Simulation summary

At the r2SCAN+rVV10 level, C11H14Cl3NO3 in #4 shows a first-neighbor distance r(H–O) of 0.98 Å, a first-neighbor distance r(H–N) of 1.03 Å, a first-neighbor distance r(C–H) of 1.08 Å, a first-neighbor distance r(C–O) of 1.25 Å, a C–C nearest-neighbor distance of 1.39 Å and a first-neighbor distance r(C–Cl) of 1.77 Å. At the r²SCAN level, Ni3Dy2B6 in #65 shows a B–B nearest-neighbor distance of 1.74 Å, a first-neighbor distance r(Ni–B) of 2.12 Å and a first-neighbor distance r(Dy–B) of 2.72 Å. According to r2SCAN+rVV10, RhK2Cl6 in #225 has a first-neighbor distance r(Rh–Cl) of 2.32 Å and a first-neighbor distance r(K–Cl) of 3.39 Å. At the r²SCAN level, GaTi4Ge7 in #119 shows a Ge–Ge nearest-neighbor distance of 2.57 Å, a first-neighbor distance r(Ga–Ge) of 2.59 Å and a first-neighbor distance r(Ti–Ge) of 2.64 Å. According to r²SCAN, FrPdIO6 in P312 has a first-neighbor distance r(I–O) of 1.90 Å, a first-neighbor distance r(Pd–O) of 2.01 Å and a first-neighbor distance r(Fr–O) of 3.11 Å. According to r²SCAN, SnLa3O2 in #139 has a first-neighbor distance r(La–O) of 2.41 Å and a first-neighbor distance r(La–Sn) of 3.41 Å. At the r2SCAN+rVV10 level, AgBa2N in #63 shows a first-neighbor distance r(Ba–N) of 2.68 Å and an Ag–Ag nearest-neighbor distance of 3.16 Å. According to r²SCAN, YbLa2S4 in #122 has a first-neighbor distance r(Yb–S) of 2.85 Å and a first-neighbor distance r(La–S) of 2.89 Å. At the r2SCAN+rVV10 level, Rb2Ce2TiS6 in C2/m shows a first-neighbor distance r(Ti–S) of 2.48 Å, a first-neighbor distance r(Ce–S) of 2.81 Å and a first-neighbor distance r(Rb–S) of 3.28 Å. According to r2SCAN+U, HfMnMg2O6 in #146 has a first-neighbor distance r(Mn–O) of 1.90 Å, a first-neighbor distance r(Hf–O) of 2.02 Å and a first-neighbor distance r(Mg–O) of 2.02 Å. According to r²SCAN, PtTiMg in #164 has a first-neighbor distance r(Ti–Pt) of 2.61 Å and a Mg–Mg nearest-neighbor distance of 2.83 Å. At the r2SCAN+rVV10 level, In2BiSe in I41/amd shows a first-neighbor distance r(In–Se) of 2.85 Å and a first-neighbor distance r(In–Bi) of 3.03 Å.